Simulation summary

- TiMoN (I4₁md, no. 109), constrained to the WMoN lattice: DFT-PBEsol nearest-neighbor distance averaged over all atoms 2.032 Å, ⟨d⟩ from the Ti site to its 3 NNs 2.086 Å
- ZnO (F4̄3m, no. 216), (001) plane strained biaxially by +1.5%: DFT-HSE06 calculated bandgap energy 2.32 eV; vs experimental value: unstrained ZnO (zinc blende, F-43m): band gap = 3.27 eV
- NbMo (Pm3̄m, no. 221): optB88-vdW mean atomic volume 16.9 Å³/atom
- half-Heusler LiZnAs (F-43m): DFT-PBEsol average κL at 300 K 6.473 W/(m K), isotopically pure lattice thermal conductivity κ_pure at 300 K, averaged over x, y and z 6.634 W/(m K)